Simulation summary

Li2Mn3F8 [R-3m], start: HSE06; DFT (HSE06); Eg (HSE06 starting point for G₀W₀) 4.56 eV
CaZr(BO3)2 [R-3, #148]; DFT-r2SCAN; shear modulus of elasticity 59 GPa; Young's modulus (Y) 152 GPa
defect chalcopyrite HgGa2Te4; r2SCAN+rVV10; atomic volume 31.8 Å3/atom
MnNi6Zn [P4/mmm]; PBEsol+DMFT at 600 K with a fixed double counting; magnetic-ion share of the DMFT DOS at the gap edge where that share is smaller (0 if gapless or if a wide band sets the gap) 0.00 %
K2Na4Co2O5 [P42/mnm, #136]; DFT-HSE06; calculated E_gap 3.31 eV
half-Heusler ScPtSb [F-43m], (100) surface; DFT-r2SCAN; surface energy σ 1.40 J/m2
sinhalite (MgAlBO4); r2SCAN+rVV10; net magnetic moment μ 0.00 μ_B/atom
MgGa2SiN4 [I-42m, #121], (1 0 1) facet; DFT-r2SCAN; surface energy σ 2.61 J/m2